Simulation summary

compound & symmetry & case & experiment & theory & remark & result \\
\hline
cubic PtAg3(111) surface & Pm-3m, cubic & 4.6 Å film & - & PBE & doubtful: it includes the strain energy of another functional's geometry & E_surf 0.90 J/m² \\
cubic Te3Se & Im-3m, cubic & - & - & PET-OMAD-S (machine-learned potential) & - & formation enthalpy 0.02 eV per atom \\
Ta8C5 & R-3m & neutral Ta vacancy (4-fold site), 26-atom cell & - & PBE & - & DOS within ~0.4 eV of E_F 0.442 states/eV per atom \\
TiSiO4 & Cmmm & (100) surface, 12.5 Å film & - & PBEsol & - & ionisation energy 7.59 eV \\
tetragonal KLaTiO4(100) surface & P4/nmm, tetragonal & 7.6 Å film & - & PBEsol & - & EA 1.65 eV \\
CsLi2I3 & Immm & - & - & PBE & - & lattice constant a 4.956 Å; unit-cell edge length b 6.272 Å; c-axis lattice parameter 14.71 Å; mass per unit volume 3.830 g/cm^3; mean NN distance 3.022 Å; average distance d_avg from Cs to the 8 nearest atoms 3.998 Å \\
GaAl2PAs2 & P3m1 & (11-20) surface, 4.0 Å film & - & LDA & doubtful: it includes the strain energy of another functional's geometry & E_surf 0.79 J/m² \\
rock-salt RbBr(110) surface & Fm-3m, cubic & 7.4 Å film & - & r2SCAN & - & mean NN distance 3.411 Å; slab thickness between the outermost nuclei 4.793 Å; minimum nearest-neighbour distance 3.396 Å \\
orthorhombic HfO2(100) surface & Pca21, orthorhombic & 7.9 Å film & bulk HfO2 (phase not stated): band gap = 6.0 eV & HSE06@PBE & - & calculated bandgap energy 5.90 eV \\
Zr2TiSnS5Se3 & - & 2D slab & - & r2SCAN & doubtful: it includes the strain energy of another functional's geometry & formation enthalpy -1.28 eV per atom \\
Bi2Sb2S3Te3 & - & 2D slab & - & PBE & - & ionisation energy 5.43 eV \\
cryolite-type Na3ScCl6(010) surface & - & 7.2 Å film & - & r2SCAN & - & EA 3.27 eV \\
cubic ordered Al0.75Ga0.25As & P-43m, cubic & - & - & PET-OMAD-S (machine-learned potential) & - & V/N 22.9 A^3/atom \\
rhombohedral Si5CGe4(11-20) surface & R3m, rhombohedral & 3.8 Å film & - & PBEsol & - & calculated bandgap energy 0.52 eV \\
trigonal GaAlInP3(11-20) surface & P3m1, trigonal & 5.9 Å film & - & HSE06 & - & calculated lowest direct bandgap 1.362 eV \\
cubic TiNbCo4 & F-43m, cubic & Mo dopant on a Nb site (Mo_Nb), 1 in 4 & - & PBE+D2 & doubtful & total spin moment per cell 6.395 μB \\